DFT results

Formula & Space group & System & Method & Remark & Result \\
\hline
wurtzite cadmium sulfide & No. 186 & Zr-on-Cd substitution, dopant-favourable growth limit, (Δμ_Zr, Δμ_Cd) = (-2.38, 0) eV with respect to the elements & r2SCAN+rVV10 with HSE06 band edges & not checked against measurements & charge-state +2 formation energy (E$_{F}$ at the VB maximum) -1.90 eV; formation energy (E$_{F}$ = E$_{g}$/2) 0.33 eV \\
silicon dangling bond back-bonded to three oxygen atoms near the interface of SiO$_{2}$ with Si$_{0.75}$Ge$_{0.25}$(001) coherently strained to Si & - & 3.6 Å into the amorphous SiO2 from interface 2, total charge 0, reaction: Si-H + H′2 → Si-H′ + HH′ & HSE06 & one path at one site in one model; this method missed its lab check & energy of the initial state with respect to a lone neutral passivated site and a free H$_{2}$ molecule 0.37 eV; TS energy vs. isolated neutral passivated site + H$_{2}$(g) 2.72 eV; final-state energy E$_{FS}$ measured from the neutral passivated site and gas-phase H$_{2}$ at infinite separation 0.02 eV \\
dissociative attachment of a free electron to YCl$_{2}$I (gas phase, products YCl$_{2}$⁻ and I) & - & - & B2GP-PLYP-D3(BJ)//ωB97X-D3(BJ) & not checked against measurements & thermochemical threshold E$_{th}$(0 K) 2.35 eV \\
Os$_{2}$Al$_{3}$ & No. 139 & Cl-on-Al substitution, crystallographic Al site with multiplicity 4 and Wyckoff letter e & PBEsol + defect scattering theory & not checked against measurements; spin-orbit coupling would change it & isotropic average of the dilute-limit defect resistivity per at.% 30.1 μΩ cm per at.% \\